DFT results

When ScInF6 [R-3] is calculated with PBE, the net magnetic moment is 0.0 μB per atom.
When AlW₈Ge [P4mm] is calculated with PBE, the net magnetic moment is 0.0 μB per atom.
When PtCuF₆ [P1̄] is calculated with r²SCAN+rVV10, the net magnetic moment is 0.1 μB per atom.
When zinc chromate [I4₁/amd] is calculated with r2SCAN, the net magnetic moment is 0.0 μB per atom.
We ran r2SCAN on Li3BiN2 [Cm] and found that its net magnetic moment is 0.0 μB per atom.
When MoPbSrO₅ [C2/m] is calculated with r2SCAN, the net magnetic moment is 0.0 μB per atom.
We ran r2SCAN on Rh₈Y₃B₆ [Fmmm] and found that its net magnetic moment is 0.0 μB per atom.
When GeNb₂Te₄ [P2₁/c] is calculated with r2SCAN, the net magnetic moment is 0.0 μB per atom.
We ran r²SCAN+rVV10 on La4IrBr5 [C2/m] (remark: the magnetic order is undecided) and found that its net magnetic moment is 0.1 μB per atom.